DFT results

## TiNbIr2Co2 (Amm2)
SOGGA results
remark: doubtful: it includes the strain energy of another functional's geometry
energy of mixing ΔE_mix (reference states: NbIrCo and TiIrCo, both in space group P63/mmc): -4.799 meV atom⁻¹

## TaPtSe2Te2 (P-3m1), Bi substituting for Se, 1 in 8
optB88-vdW results
D(E) averaged from about 0.4 eV below to about 0.4 eV above EF: 0.457 states/eV per atom

## CaPd2Sb (Pnma), (110)-oriented surface, 7.8 Å film
SCAN+rVV10 results
remark: doubtful: it includes the strain energy of another functional's geometry
surface energy γ: 1.15 J m⁻²

## Zr10FeSb5 (C2), neutral Zr vacancy (15-fold site), 32-atom cell
BEEF-vdW results
D(E) averaged from about 0.4 eV below to about 0.4 eV above EF: 0.917 states/eV per atom
electron spin polarization in an energy window around EF: -0.19 %
net spin magnetisation per cell: 3.652 μB
largest on-site spin moment: 2.134 μB

## magnesium metasilicate post-perovskite, Se replacing Si, 25% Se
HSE06 results
calculated largest energy gap near the Fermi level: 3.077 eV
calculated HOMO-LUMO gap: 3.077 eV
lab value: undoped MgSiO3 (enstatite, Pbca): band gap = 8.8 eV (300 K, normal-incidence specular reflectance)

## Fe6CoPd5 (Immm), (001)-oriented surface, 5.6 Å film
r2SCAN results
magnetic moment per atom: 1.90 Bohr magnetons per atom

## BaSr2Hf3O9 (P4/mmm)
HSE06 results
calculated largest energy gap near the Fermi level: 5.255 eV
calculated HOMO-LUMO gap: 5.255 eV

## Sr5Ca3Si4 (Pm), Sn substituting for Si (site 4 of 4), 1 in 8
HSE06 results
unit-cell edge length a: 8.167 Å
unit cell dimension b: 5.012 Å
lattice parameter c: 9.305 Å
average of the 9 shortest interatomic distances from the doping site: 3.386 Å
ΔV/V (per-atom volumes): 1.934 %

## InGa2As3 (Pmm2)
r2SCAN+D3(BJ) results
calculated largest energy gap near the Fermi level: 0.549 eV
calculated HOMO-LUMO gap: 0.549 eV

## ZnMnAsO (P4mm), neutral O vacancy, 32-atom cell
PBEsol results
remark: doubtful
D(E) averaged from about 0.4 eV below to about 0.4 eV above EF: 0.348 states/eV per atom

## SrRuAlO6 (P312), neutral Sr self-interstitial, 27-atom cell
mBEEF results
calculated HOMO-LUMO gap: 0.192 eV

## IrNiO4 (I41md)
SevenNet-l3i5 (machine-learned potential) results
softest optical mode frequency at q = 0 (negative if unstable): 58.94 cm^-1

## K2SiP2 (Ibam), In replacing Si, 1 in 6
vdW-DF-cx results
remark: doubtful: it includes the strain energy of another functional's geometry
substitution energy E_sub: 1.30 eV

## Ca3YAu4 (Im-3m), neutral interstitial O, 32-atom cell
r2SCAN results
D(E) averaged from about 0.4 eV below to about 0.4 eV above EF: 0.553 states/eV per atom

## GeS2 (I-42d), Ru substituting for Ge, 1 in 10
HSE06 results
unit-cell edge length a: 5.717 Å
lattice parameter c: 9.075 Å
average of the 4 shortest interatomic distances from the doping site: 2.203 Å
ΔV/V (per-atom volumes): 0.181 %

## Ru2Co3NiAl6 (Pmmm)
r2SCAN results
unit-cell edge length a: 2.923 Å
unit cell dimension b: 5.770 Å
lattice parameter c: 8.593 Å

## ordered Ba0.75Ca0.25Te (Cmmm), I replacing Te (next to 5 Ba and 1 Ca), 1 in 16
PET-OMat-S (machine-learned potential) results
substitution energy E_sub: 0.13 eV

## Sr2CuZn7 (C222), Li replacing Zn (site 4 of 5), 1 in 21
r2SCAN results
D(E) averaged from about 0.4 eV below to about 0.4 eV above EF: 0.492 states/eV per atom

## magnesium orthosilicate (Mg2SiO4) (P-3m1), Pt replacing Mg (site 2 of 2), 6.25% Pt
r2SCAN+D3(BJ) results
net spin magnetisation per cell: 2 μB
largest on-site spin moment: 1.295 μB

## Nb2WVS8 (Pmm2), neutral V-on-Nb antisite (site 1 of 2), 24-atom cell
LDA results
D(E) averaged from about 0.4 eV below to about 0.4 eV above EF: 0.641 states/eV per atom
net spin magnetisation per cell: 0.032 μB
largest on-site spin moment: 0.022 μB

## W2MoAl8 (C2/m), Cd replacing Al (next to 7 Al and 5 W), 1 in 24
optPBE-vdW results
D(E) averaged from about 0.4 eV below to about 0.4 eV above EF: 0.263 states/eV per atom

## Hf5SnSb2 (I4/mcm), (101)-oriented surface, 7.5 Å film
r2SCAN results
work function: 3.88 eV

## Ta3TiV2C6 (P3m1), neutral Ta vacancy (site 3 of 3), 48-atom cell, from the pure elements
MS0 results
remark: doubtful: it includes the strain energy of another functional's geometry
defect formation enthalpy ΔHf: 3.82 eV

## SrAu2Zn2 (P4/nmm)
PET-OMat-S (machine-learned potential) results
atomic volume: 22.1 Å3/atom